Simulation summary

Task: estimate the r2SCAN with HSE06 band edges result for chlorine in an interstitial position in MgZnO$_{2}$ (magnesium zinc oxide) [Pmc2$_{1}$] (an ordered alloy) (remark: a lower state may be missing; a charge may not be stable; the host's gap may be too narrow; the carriers probably lie mostly on the host's atoms; the guest may have taken a host atom's site).
Answer: E(0/+1) - E$_{VBM}$ 2.28 eV, E$_{CBM}$ - E(0/+1) 1.58 eV, E(-1/0) - E$_{VBM}$ 2.34 eV and E$_{CBM}$ - E(-1/0) 1.52 eV

Task: estimate the hybrid DFT (HSE06) result for a silicon vacancy next to boron on the silicon site in zinc-blende SiGe (an ordered alloy, net spin 0 μB at charge +1 and 1 μB at charge 0) (remark: the same atoms are lower as another defect).
Answer: E(0/+1) - E$_{VBM}$ 0.14 eV and E$_{CBM}$ - E(0/+1) 0.95 eV

Task: estimate the HISS result for niobium on the magnesium site in B1 magnesium monoxide (net spin 2 μB at charge +1 and 3 μB at charge 0) (remark: this method missed its lab check).
Answer: E(0/+1) - E$_{VBM}$ 5.31 eV and E$_{CBM}$ - E(0/+1) 2.50 eV

Task: estimate the HISS result for Bi on Zr's site in monoclinic ZrO2 [P21/c] (net spin 1 μB at charge 0 and 0 μB at charge -1) (remark: one charge is never the lowest (negative U); this method missed its lab check).
Answer: E(-1/0) - E$_{VBM}$ 2.33 eV and E$_{CBM}$ - E(-1/0) 3.81 eV

Task: estimate the DFT (r2SCAN) result for an extra Mg atom in amorphous Zn2SiO4 (mean over cells' lowest sites) (remark: not checked against measurements; a learned potential made the glass; charge or spin leaves the guest in some cells; a charge between them is left out, as it didn't stay on the guest).
Answer: E(0/+2) - E$_{VBM}$ 2.35 eV

Task: estimate the hybrid DFT (HSE06) result for silicon on the indium site next to nitrogen on the oxygen site in bixbyite diindium trioxide (in its lowest form at each charge) (remark: not checked against measurements).
Answer: E(+3/+4) - E$_{VBM}$ 1.24 eV

Q: What does hybrid DFT (HSE06) give for hafnium on the aluminum site next to fluorine on the oxygen site in α-aluminum(III) oxide (in its lowest form at each charge) (remark: its two charges lie on unlike sites or axes; not checked against measurements)?
A: The E(-1/0) - E$_{VBM}$ is 6.64 eV, the d(E$_{T}$ − E$_{V}$)/dp, 0/-1 level is -18 meV/GPa and the linear pressure coefficient of E$_{CBM}$ − ε(0/-1) is 70 meV/GPa.

Q: What does r2SCAN with HSE06 band edges give for titanium in an interstitial position in hafnium(IV) silicate (HfSiO$_{4}$) [I4$_{1}$/amd] (remark: a lower state may be missing; less sure for a partly filled d or f shell; an unsure finite-size correction; the host's gap may be too narrow)?
A: The E(+3/+4) - E$_{VBM}$ is 2.24 eV, the E$_{CBM}$ - E(+3/+4) is 5.00 eV, the E(+2/+3) - E$_{VBM}$ is 3.37 eV and the E$_{CBM}$ - E(+2/+3) is 3.87 eV.

Task: estimate the DD-PBE0 on r2SCAN geometries result for an extra Ag atom in phosphosilicate glass with one P to eight Si (mean over cells' lowest sites) (remark: not checked against measurements; the glass is a bond-switching model; this method may prefer other sites).
Answer: E(+1/+2) - E$_{VBM}$ 0.96 eV

Q: What does DD-r2SCAN give for silver on the hafnium site in hafnium zirconate (HfZrO$_{4}$) [Pc] (net spin 0 μB at charge -1 and 1 μB at charge -2)?
A: The E(-2/-1) - E$_{VBM}$ is 2.02 eV and the E$_{CBM}$ - E(-2/-1) is 4.31 eV.

Q: What does DFT (r2SCAN) give for tantalum on the hafnium site next to nitrogen on the oxygen site in monoclinic hafnium(IV) oxide [P2$_{1}$/c] (on the O site with 4 Hf neighbours at a mean 2.20 Å, net spin 1 μB at charge +1 and 0 μB at charge 0, in a metastable form at charge +1) (remark: one charge is never the lowest (negative U); this method missed its lab check)?
A: The E(0/+1) - E$_{VBM}$ is 0.54 eV and the E$_{CBM}$ - E(0/+1) is 4.05 eV.

Q: What does DD-r2SCAN give for phosphorus on the silicon site next to boron on the silicon site in alpha-quartz silicon(IV) oxide [P3$_{2}$21] (net spin 1 μB at charge -1 and 0 μB at charge -2, in a metastable form at charge -2) (remark: one charge is never the lowest (negative U); the pair isn't bound at some charges)?
A: The E(-2/-1) - E$_{VBM}$ is 8.30 eV and the E$_{CBM}$ - E(-2/-1) is 2.28 eV.